Calculated properties

## monoclinic Al2B5 (space group C2/m), spin-orbit: if heavy
anisotropic Eliashberg theory in r²SCAN results
Tc (anisotropic Eliashberg, r2SCAN, any SOC correction included): 1.3 K